compound  symmetry  functional  result
La3CSb  P6_3/mmc, No. 194  r2SCAN  net magnetic moment 0.2 μB/atom
Mg3RuI8  P-3m1, No. 164  HSE06+D3  net magnetic moment 0.0 μB/atom
ZnBeS2  I-42d, No. 122  r2SCAN  density-of-states mass of the electrons 0.43 mₑ; density-of-states mass of the holes 1.40 mₑ; electrons' least distance to the next band, among the states near their edge 0.58 eV; electron mass in the lightest direction 0.33 mₑ; electron mass in the heaviest direction 0.81 mₑ; distance from the electrons' edge to the other spin's 0.00 eV
KCuSe  P63/mmc  r²SCAN+rVV10  bulk modulus 43 GPa
LaYbYHfSe6  R3, No. 146  r2SCAN  bulk modulus 61 GPa
Cu2SiSe3  Imm2, No. 44  HSE06  volume 21 Å³/atom
AgTi3Se6  P-31m  HSEsol  volume 22 Å³/atom
cadmium cyanamide  R-3m, No. 166  r²SCAN+rVV10  net magnetic moment 0.0 μB/atom